At the DFT (r2SCAN) level, La2Ag2O2SeS (P4mm) shows an α<sub>e</sub> of 1.31, a conduction-band polaron binding energy of 48 meV, a polaronic electron mass of 0.43 mₑ, a Fröhlich coupling constant α for holes of 2.02, a h⁺ polaron binding energy of 75 meV and a m* (hole polaron) of 1.2 mₑ.
According to HSE06+SOC, n-type conduction in Ba<sub>2</sub>V<sub>2</sub>O<sub>7</sub> (P-1) (remark: The electrons are so heavy that they may hop rather than move in bands, which the calculation assumes) has a Seebeck coefficient (1e+18 cm⁻³ doping, 600 K) of -811 μV/K, a Seebeck coefficient (1e+19 cm⁻³ doping, 600 K) of -612 μV/K, a Seebeck coefficient (1e+20 cm⁻³ doping, 600 K) of -414 μV/K and a Seebeck coefficient (1e+21 cm⁻³ doping, 600 K) of -220 μV/K.
According to DFT (r2SCAN), Al6(BO3)5F3 (P63/m) (at 300 K) has a phonon thermal conductivity of 15 W/m-K, a lattice thermal conductivity κ<sub>l</sub> in the absence of isotopic disorder of 15 W/m-K, a phonon thermal conductivity for a grain size of 100 nm of 9.2 W/m-K, a thermal diffusivity α (lattice only) of 5.8 mm²/s, a constant-volume heat capacity of 2.67 MJ/(m³ K) and a C<sub>v</sub>-weighted anharmonic phonon linewidth as % of frequency of 0.57.
According to DFT (r2SCAN), ErCuS<sub>2</sub> (Pnma) (at a temperature of 300 K) has a lattice thermal conductivity along the a axis within a single 100 nm grain of 1.2 W/m-K, a lattice thermal conductivity along the b axis within a single 100 nm grain of 2.0 W/m-K and a κ<sub>L</sub> along c in a single 100 nm grain of 1.3 W/m-K.